NiAs-type MgSe was studied in GLLB-SC, where its calculated smallest direct gap equals 4.565 eV. Experiment gives MgSe (zinc blende, F-43m) a band gap of 4.05 eV (300 K). Within HSE06+D3(BJ), P4S5 (space group P21) is found to have a calculated smallest direct gap of 3.284 eV.